Q: What does PBEsol0+SOC give for GeN4SnZn2 [I-4] (+1% uniaxial strain along [001], other dimensions held)?
A: The theoretical band gap is 2.6 eV.

Q: What does HSE06 give for Hf2OSe [P63/mmc]?
A: The theoretical band gap is 0.0 eV.

Q: What does MGGAC give for YAgO2 [P63/mmc]?
A: The theoretical band gap is 2.9 eV.

Q: What does HSE06 give for InAsO4 [Cmcm]?
A: The theoretical band gap is 3.4 eV.

Task: estimate the HSE06 result for Ge4Si3Sn5 [Cm].
Answer: theoretical band gap 0.0 eV

Q: What does QSGW give for β-lead(IV) oxide [P42/mnm] (-2.4% biaxial strain in the (100) plane) (remark: doubtful: the step to a band edge, which was taken from another method's bands, may not hold here)?
A: The theoretical band gap is 0.9 eV.
When unstrained PbO2 (β, P42/mnm) is measured, the optical gap is 1.7 eV.

Q: What does r²SCAN+D3(BJ) give for La4S3Sn [I4/mmm]?
A: The theoretical band gap is 0.0 eV.

Q: What does HSE06 give for Mg3Si4Y2Zn [Fmmm]?
A: The theoretical band gap is 0.0 eV.

Q: What does HSE06 give for Cd2S5SeZn4 [P1]?
A: The theoretical band gap is 2.6 eV.

Q: What does rVV10 give for Zr4Se3S5 [Cm] (on the lattice of Nb4Se3S5)?
A: The theoretical band gap is 0.0 eV.

Q: What does LDA give for Hg6In3Nb2Ta [Cmmm]?
A: The theoretical band gap is 0.0 eV.

Q: What does N12-SX give for AgCsSe [P63/mmc]?
A: The theoretical band gap is 1.1 eV.